Relaxed structures from a DFT study of these cases:
- interstitial N in WC (P-6m2); N takes a site of C and pushes that atom out
- a neutral C vacancy in WC (P-6m2)
- N trapped at a vacancy of C in WC (P-6m2)
- a neutral W vacancy in WC (P-6m2)
- N trapped at a vacancy of W in WC (P-6m2)
- N migration by the interstitial mechanism in WC (P-6m2); at rest N takes a site of C and pushes that atom out

They can include metastable forms, forms that only their symmetry keeps from distorting, and reference structures, such as a clean host or a free molecule. Many lattices were held, and may come from another functional. Learned potentials proposed many of the starting structures, and made any amorphous part.

A supercell (63 C, 1 N and 64 W atoms), relaxed in r2SCAN:
128
Lattice="0 0 11.3592 11.6671 0 0 -5.8336 10.104 0" pbc="T T T"
W 2.916 -0.001 0
W 5.834 -0.001 0
W 8.752 -0.001 0
W 4.375 2.525 0
W 7.293 2.525 0
W -2.917 5.05 0
W 0 5.049 0
W 2.917 5.05 0
W 5.834 5.051 0.001
W -1.459 7.576 0
W 1.46 7.576 0
W 4.377 7.577 0
W 7.291 7.577 0
N 0 1.683 1.42
C 2.912 1.684 1.42
C 5.833 1.685 1.42
C 8.755 1.684 1.42
C -1.457 4.204 1.42
C 1.456 4.204 1.42
C 4.375 4.209 1.42
C 7.292 4.209 1.42
C -2.919 6.734 1.42
C 0 6.734 1.42
C 2.919 6.734 1.42
C 5.833 6.735 1.42
C -4.379 9.265 1.42
C -1.46 9.262 1.42
C 1.459 9.262 1.42
C 4.378 9.265 1.42
W 2.916 -0.001 2.84
W 5.834 -0.001 2.84
W 8.752 -0.001 2.84
W 1.462 2.526 2.846
W 4.375 2.525 2.84
W 7.293 2.525 2.84
W 10.206 2.526 2.846
W -2.916 5.05 2.84
W 0 5.049 2.84
W 2.918 5.05 2.84
W 5.834 5.051 2.84
W -4.376 7.577 2.84
W -1.459 7.576 2.84
W 1.46 7.576 2.84
W 4.377 7.577 2.84
W 5.834 10.1 2.846
C 0 1.683 4.253
C 2.915 1.687 4.255
C 5.833 1.684 4.259
C 8.752 1.687 4.255
C -1.462 4.206 4.255
C 1.461 4.206 4.255
C 4.375 4.209 4.259
C 7.292 4.209 4.259
C -2.918 6.734 4.259
C 0 6.734 4.26
C 2.917 6.735 4.259
C 5.833 6.735 4.259
C -4.38 9.26 4.255
C -1.46 9.262 4.26
C 1.46 9.262 4.26
C 4.379 9.26 4.256
W 2.916 -0.001 5.68
W 5.834 -0.001 5.68
W 8.752 0 5.68
W -1.458 2.525 5.68
W 1.459 2.525 5.68
W 4.376 2.525 5.68
W 7.292 2.525 5.68
W 0 5.049 5.68
W -2.917 5.051 5.68
W 2.918 5.051 5.68
W 5.834 5.051 5.68
W -4.375 7.576 5.68
W -1.458 7.576 5.68
W 1.459 7.576 5.68
W 4.376 7.576 5.68
W -5.833 10.102 5.68
C 0 1.683 7.1
C 2.916 1.683 7.1
C 5.833 1.683 7.1
C 8.751 1.683 7.1
C -1.458 4.209 7.1
C 1.458 4.209 7.1
C 4.375 4.209 7.1
C 7.292 4.209 7.1
C -2.917 6.735 7.1
C 0 6.734 7.1
C 2.917 6.735 7.1
C 5.833 6.735 7.1
C -4.376 9.262 7.1
C -1.46 9.262 7.1
C 1.459 9.262 7.1
C 4.375 9.262 7.1
W 2.916 0 8.519
W 5.834 -0.001 8.52
W 8.752 0 8.519
W -1.458 2.525 8.519
W 1.459 2.525 8.519
W 4.376 2.525 8.52
W 7.292 2.525 8.52
W 0 5.049 8.519
W -2.917 5.051 8.52
W 2.918 5.051 8.52
W 5.834 5.051 8.519
W -4.375 7.576 8.52
W -1.458 7.576 8.52
W 1.459 7.576 8.52
W 4.376 7.576 8.52
W -5.833 10.102 8.52
C 0 1.683 9.947
C 2.915 1.687 9.944
C 5.833 1.684 9.94
C 8.751 1.687 9.944
C -1.462 4.206 9.944
C 1.461 4.206 9.944
C 4.375 4.209 9.94
C 7.292 4.209 9.94
C -2.918 6.735 9.94
C 0 6.734 9.94
C 2.918 6.734 9.94
C 5.833 6.735 9.94
C -4.38 9.26 9.944
C -1.46 9.262 9.94
C 1.459 9.262 9.94
C 4.379 9.26 9.944
W 1.462 2.526 11.354
W 10.206 2.526 11.354
W 5.834 10.1 11.354

A supercell (64 C, 1 N and 63 W atoms), relaxed in r2SCAN:
128
Lattice="0 0 11.3592 11.6671 0 0 -5.8336 10.104 0" pbc="T T T"
W 5.828 0 0.001
W -1.434 2.51 0.006
W 1.421 2.52 0.001
W 4.374 2.526 0.001
W 7.29 2.522 0.003
W 2.914 5.046 0.001
W 8.745 5.05 0.001
W 0 5.051 -0.001
W 5.828 5.052 0.003
W -4.378 7.609 0.006
W -1.459 7.579 -0.001
W 1.454 7.575 0.001
W 4.357 7.578 0.016
W -2.937 10.076 0.002
W 2.912 10.087 0.018
C 2.91 1.68 1.406
C 5.832 1.683 1.423
C 8.751 1.684 1.415
C -1.464 4.205 1.41
C 1.46 4.207 1.412
C 4.373 4.208 1.423
C 7.29 4.209 1.42
C -2.925 6.736 1.41
C -0.002 6.735 1.416
C 2.909 6.722 1.416
C 5.835 6.737 1.414
C -1.459 9.265 1.413
C 1.444 9.263 1.416
C 0.002 1.789 1.474
C -4.284 9.215 1.474
C 4.253 9.191 1.527
W 0.004 0.003 2.754
W 5.83 0.001 2.84
W -1.45 2.536 2.838
W 1.455 2.533 2.839
W 4.375 2.526 2.841
W 7.289 2.527 2.84
W 2.916 5.048 2.84
W -0.001 5.057 2.839
W 5.833 5.05 2.841
W 8.749 5.051 2.837
W -4.363 7.582 2.838
W -1.454 7.575 2.839
W 1.451 7.573 2.84
W 4.363 7.568 2.845
W -2.911 10.099 2.838
W 2.902 10.098 2.845
C 0 1.675 4.245
C -4.383 9.267 4.245
C 4.386 9.269 4.249
C 2.919 1.686 4.272
C 5.833 1.686 4.259
C 8.752 1.687 4.272
C -1.458 4.211 4.262
C 1.455 4.21 4.261
C 4.376 4.209 4.258
C 7.291 4.211 4.258
C -2.916 6.737 4.261
C -0.003 6.735 4.259
C 2.914 6.734 4.263
C 5.837 6.738 4.272
C -1.46 9.26 4.261
C 1.455 9.26 4.263
W 0.002 0.001 5.668
W 2.914 0.003 5.676
W 8.753 0.001 5.677
W 1.459 2.522 5.676
W 4.376 2.526 5.679
W 7.293 2.525 5.679
W 10.209 2.52 5.676
W -0.001 5.051 5.68
W 2.914 5.051 5.679
W 5.834 5.053 5.679
W 8.749 5.052 5.68
W -1.46 7.578 5.681
W 1.456 7.576 5.677
W 4.377 7.581 5.677
W 7.287 7.582 5.676
W -0.002 10.102 5.679
C 0.005 1.673 7.109
C 2.92 1.687 7.083
C 5.833 1.685 7.102
C 8.743 1.679 7.095
C -1.46 4.209 7.097
C 1.456 4.211 7.098
C 4.376 4.209 7.102
C 7.29 4.21 7.103
C -2.918 6.737 7.098
C 0.001 6.737 7.103
C 2.91 6.732 7.096
C 5.825 6.733 7.094
C -4.382 9.273 7.109
C -1.459 9.261 7.098
C 1.453 9.259 7.097
C 4.385 9.267 7.108
W 2.931 0.002 8.516
W 5.833 0.002 8.521
W 8.728 0.01 8.504
W -1.453 2.531 8.521
W 1.464 2.538 8.515
W 4.38 2.529 8.521
W 7.291 2.525 8.52
W 2.918 5.049 8.521
W -0.002 5.058 8.52
W 5.832 5.051 8.52
W 8.748 5.051 8.523
W 4.373 7.55 8.503
W -4.368 7.582 8.521
W -1.454 7.574 8.521
W 1.462 7.58 8.518
W 0.027 0.016 8.559
C 0.011 1.821 9.847
C -4.251 9.204 9.847
C 5.833 1.683 9.941
C 1.464 4.21 9.945
C 4.374 4.21 9.941
C 7.286 4.207 9.941
C 0.004 6.739 9.939
C 2.921 6.732 9.947
C 4.313 9.222 9.884
C -1.455 9.267 9.944
C 1.459 9.27 9.948
C 2.916 1.684 9.959
C 8.76 1.677 9.952
C -1.465 4.203 9.951
C -2.927 6.734 9.951
C 5.833 6.747 9.954
N 5.156 9.694 10.807

A supercell (64 C, 1 N and 63 W atoms), relaxed in r2SCAN:
128
Lattice="0 0 11.3592 11.6671 0 0 -5.8336 10.104 0" pbc="T T T"
W 4.371 2.523 0.002
W 7.295 2.522 0.002
W 5.833 5.038 0
W -1.463 7.583 0.001
W 1.464 7.584 0.001
W 4.384 7.572 0.012
W 7.283 7.572 0.011
W -2.941 10.084 0.028
W 0 10.101 0.003
W 2.944 10.084 0.028
C 2.914 1.679 1.408
C 5.833 1.683 1.421
C 8.752 1.679 1.409
C -1.466 4.213 1.41
C 1.464 4.213 1.41
C 4.374 4.207 1.422
C 7.293 4.207 1.422
C -2.921 6.734 1.415
C 0 6.742 1.413
C 2.919 6.733 1.416
C 5.833 6.728 1.412
C -1.453 9.265 1.419
C 1.453 9.267 1.418
C -0.001 1.8 1.464
C -4.287 9.216 1.484
C 4.289 9.215 1.485
W 0 0.011 2.74
W 5.834 0.001 2.842
W -1.454 2.538 2.834
W 1.454 2.538 2.835
W 4.376 2.526 2.842
W 7.289 2.526 2.841
W 5.833 5.048 2.839
W -2.918 5.053 2.838
W -0.001 5.061 2.836
W 2.918 5.052 2.837
W -4.364 7.582 2.837
W -1.452 7.576 2.84
W 1.453 7.577 2.84
W 4.364 7.582 2.838
W -2.907 10.1 2.844
W 2.907 10.098 2.844
C -0.001 1.686 4.238
C -4.382 9.271 4.243
C 4.382 9.271 4.243
C 2.916 1.687 4.272
C 5.833 1.686 4.262
C 8.749 1.688 4.272
C -1.457 4.215 4.258
C 1.456 4.215 4.258
C 4.375 4.209 4.258
C 7.29 4.209 4.258
C -2.914 6.74 4.26
C 0 6.739 4.261
C 2.914 6.739 4.261
C 5.833 6.74 4.265
C -1.458 9.263 4.265
C 1.458 9.262 4.265
W 0 0.01 5.649
W 2.912 0.002 5.68
W 8.755 0.002 5.679
W -1.46 2.527 5.668
W 1.459 2.527 5.668
W 4.374 2.523 5.681
W 7.293 2.523 5.681
W 5.833 5.05 5.677
W -2.917 5.053 5.677
W 0 5.057 5.679
W 2.917 5.053 5.677
W -1.459 7.582 5.681
W 1.46 7.582 5.681
W 4.379 7.582 5.669
W 7.288 7.581 5.669
W 0 10.103 5.685
C -0.001 1.685 7.088
C 2.919 1.678 7.101
C 5.833 1.681 7.107
C 8.747 1.678 7.101
C -1.458 4.215 7.094
C 1.457 4.215 7.094
C 4.374 4.204 7.101
C 7.292 4.205 7.101
C -2.915 6.736 7.095
C 0 6.746 7.105
C 2.915 6.736 7.095
C 5.834 6.73 7.094
C -4.385 9.266 7.094
C -1.467 9.27 7.112
C 1.467 9.27 7.112
C 4.385 9.266 7.094
W 0 0.033 8.477
W 2.887 0.005 8.528
W 5.834 0 8.527
W 8.781 0.005 8.528
W -1.46 2.543 8.515
W 1.457 2.543 8.515
W 4.373 2.519 8.523
W 7.292 2.52 8.522
W 5.833 5.041 8.516
W 0 5.067 8.519
W 2.919 5.053 8.519
W 8.748 5.053 8.519
W -1.467 7.587 8.522
W 1.467 7.587 8.523
W 4.386 7.559 8.501
W 7.281 7.559 8.502
C -0.001 1.822 9.846
C 5.833 1.678 9.941
C -1.465 4.216 9.943
C 1.463 4.216 9.944
C 4.374 4.201 9.939
C 7.291 4.2 9.939
C -2.933 6.741 9.943
C 0 6.749 9.941
C 2.932 6.741 9.943
C 5.833 6.704 9.934
C 2.898 1.672 9.964
C 8.767 1.673 9.961
C -4.52 9.2 9.968
C 4.519 9.2 9.969
C -1.485 9.273 9.951
C 1.484 9.275 9.951
N 5.833 9.413 10.672
W -1.421 2.523 11.355
W 1.419 2.523 11.356
W 0 5.058 11.356
W 2.92 5.053 11.357
W 8.746 5.054 11.357

A supercell (64 C, 1 N and 63 W atoms), relaxed in r2SCAN:
128
Lattice="0 0 11.3592 11.6671 0 0 -5.8336 10.104 0" pbc="T T T"
W 4.366 2.519 0.004
W 7.299 2.519 0.004
W 2.918 5.049 0.002
W 5.832 5.029 0.006
W 8.747 5.049 0.002
W 0 5.058 0.002
W -1.463 7.581 0.004
W 1.463 7.582 0.004
W 4.372 7.559 0.021
W 7.295 7.56 0.021
W -2.943 10.09 0.035
W -0.001 10.101 0.004
W 2.943 10.089 0.035
C 2.903 1.677 1.413
C 5.833 1.685 1.422
C 8.762 1.677 1.413
C -1.462 4.212 1.414
C 1.46 4.211 1.415
C 4.371 4.204 1.425
C 7.294 4.203 1.425
C -2.918 6.731 1.421
C 0 6.742 1.418
C 2.916 6.731 1.421
C 5.833 6.723 1.419
C -1.454 9.265 1.421
C 1.453 9.267 1.42
N -0.001 1.766 1.498
C -4.317 9.231 1.474
C 4.315 9.23 1.474
W 0 0.015 2.754
W 5.833 0.001 2.844
W -1.451 2.542 2.843
W 1.451 2.542 2.843
W 4.374 2.525 2.844
W 7.292 2.524 2.844
W 5.833 5.046 2.843
W 0 5.062 2.84
W 2.917 5.052 2.843
W 8.749 5.052 2.843
W -4.368 7.586 2.84
W -1.454 7.578 2.844
W 1.454 7.579 2.844
W 4.368 7.585 2.84
W -2.911 10.098 2.844
W 2.911 10.097 2.844
C -0.001 1.69 4.244
C -4.386 9.271 4.243
C 4.385 9.271 4.242
C 2.913 1.691 4.265
C 5.832 1.687 4.264
C 8.752 1.692 4.264
C -1.46 4.216 4.258
C 1.459 4.217 4.258
C 4.375 4.208 4.261
C 7.29 4.208 4.261
C -2.917 6.74 4.263
C 0 6.74 4.265
C 2.916 6.74 4.264
C 5.833 6.741 4.268
C -1.459 9.263 4.267
C 1.458 9.263 4.267
W 0 0.01 5.652
W 2.911 0.004 5.68
W 5.833 -0.001 5.686
W 8.755 0.004 5.68
W -1.462 2.534 5.671
W 1.461 2.533 5.671
W 4.375 2.524 5.683
W 7.292 2.524 5.683
W 5.833 5.049 5.68
W 0 5.06 5.683
W 2.919 5.054 5.681
W 8.748 5.054 5.681
W -1.461 7.583 5.684
W 1.461 7.583 5.684
W 4.381 7.581 5.673
W 7.286 7.581 5.672
C -0.001 1.697 7.081
C 2.916 1.68 7.104
C 5.833 1.68 7.107
C 8.749 1.681 7.104
C -1.459 4.217 7.098
C 1.457 4.217 7.098
C 4.373 4.202 7.102
C 7.292 4.203 7.101
C -2.925 6.738 7.107
C 0 6.746 7.106
C 2.924 6.738 7.107
C 5.833 6.728 7.098
C -4.383 9.271 7.095
C -1.466 9.269 7.112
C 1.465 9.27 7.112
C 4.383 9.272 7.095
W 2.889 0.002 8.522
W 5.833 0 8.527
W 8.778 0.002 8.522
W 0 0.073 8.47
W -1.457 2.546 8.518
W 1.457 2.546 8.518
W 4.372 2.518 8.524
W 7.294 2.519 8.524
W 5.833 5.032 8.516
W 0 5.066 8.522
W 2.918 5.051 8.521
W 8.748 5.051 8.522
W -1.465 7.585 8.525
W 1.465 7.585 8.526
W 4.374 7.554 8.507
W 7.293 7.554 8.507
C 5.833 1.678 9.945
C 0 1.783 9.877
C 1.465 4.213 9.95
C 4.373 4.197 9.942
C 7.292 4.197 9.942
C -2.926 6.737 9.947
C 0 6.747 9.945
C 2.925 6.737 9.947
C 5.833 6.659 9.928
C 2.894 1.676 9.963
C 8.771 1.676 9.962
C -1.467 4.213 9.951
C -4.457 9.23 9.96
C 4.456 9.23 9.96
C -1.481 9.273 9.952
C 1.48 9.274 9.952
C 5.833 9.038 10.373
W -1.425 2.518 11.354
W 1.426 2.518 11.353
